{"compound": "Cu8C", "space_group": "Fm-3m", "method": "r2SCAN", "V/N [Å3/atom]": 11.2}
{"compound": "TiGeSb", "space_group": "P4/nmm", "method": "r2SCAN+rVV10", "ρ [g cm⁻³]": 7.20, "formation energy with respect to competing phases [meV/atom]": -23, "E_coh [eV atom⁻¹]": 4.41, "Fermi-level density of states [per eV per atom]": 0.40}